First-principles data

crystal  space group  system  functional  ionization potential [eV]
(010) AlTiW2O8 surface  P-1  top layer 2 O, then AlTiO2, from the bulk band edges  HSE06 hybrid DFT  4.40
(10-12) SrBi2O6 surface  P63/mcm  top layer O, then O and Bi, from the bulk band edges  HSE06 hybrid DFT  8.28
(210) luzonite-type In0.25Ga0.75As surface  -  top layer In (out of InGa), then As, half a layer of Ga and As, from the bulk band edges  r2SCAN+rVV10  4.60
(01-12) delafossite YCuO2 surface  R-3m  top layer O, then YCu, from the bulk band edges  r2SCAN meta-GGA  4.72
CsCu3S2  P-3m1  (0001) surface, ending in half a plane of Cs over S, from the bulk band edges  r2SCAN+rVV10  2.75
(110) NaNb3O8 surface  Ibam  top layer O, then O and 2 O, from the bulk band edges  HSE06 hybrid DFT  9.19
(100) Ca2NbMoO6 surface  C2/m  top layer 2 O, then NbMo, from the bulk band edges  HSE06 hybrid DFT  4.37
(111) half-Heusler TaRuSb surface  -  top layer Sb, then Ru, from the bulk band edges  r2SCAN meta-GGA  5.00
(110) ordered Mg0.75Hg0.25Se surface  Pmn21  top layer MgSe, then MgSe and MgSe, from the bulk band edges  r2SCAN+rVV10  6.19
(10-11) calcite-type MnCO3 surface  -  top layer half a layer of MnO2, then CO, from the bulk band edges  r2SCAN+U  6.02
(011) Ba2GaSbS5 surface  Pnma  top layer BaS, then SbS2, from the bulk band edges  HSE06 hybrid DFT  5.14
Ca2Al(SO4)2ClF2·4H2O  I4/m  (001) surface, ending in F over 4 H, from the bulk band edges  HSE06 hybrid DFT  9.42